Crystal & System & Functional & Remark & Initial-state In 1s binding-energy shift (relative to its element's mean in the defect-free film) [eV] & Initial-state In 1s binding-energy shift (relative to the same atom without the defect) [eV] \\
\hline
amorphous-phase InGaZnO4 & In atom (bonded to 5 O and 1 H; to 6 O without the defect; 1.97 Å from the defect) at an O vacancy holding one H (charge +1; as H on metal; the missing O was bonded to 1 In and 2 Ga; nearest metals Ga at 1.9 Å, Ga at 2.1 Å, In at 2.3 Å, Zn at 2.8 Å and Zn at 3.1 Å) & r2SCAN & not checked against measurements; a learned potential made the glass; includes a lasting rearrangement of the glass; without the cell's charged background, about 0.2 eV higher per unit of positive charge; with the core hole its sign may differ & 0.35 & 0.32 \\